r2SCAN+DMFT on the frontier bands at 600 K with U = 4.5 eV and J = 0.57 eV, paramagnetic run on AlVO3 (#2), u: 4.5, j: 0.57, bands: r2scan, kelvin: 600 finished: E_g from paramagnetic frontier-band DMFT = 2.12 eV, long-lived local moment along one axis from paramagnetic DMFT on the frontier bands = 2 μB